Simulation summary

Calculations on the (001) surface of AuCu2 (I41/amd) (23.0 Å film) with v2-sregTM yield a work function of 4.8 eV.
Calculations on a neutral N vacancy (site 4 of 5) in In4Ga2N5As (P1) (24-atom cell) with BEEF-vdW yield a density of states within about 0.4 eV of the Fermi level of 0.176 states/eV per atom.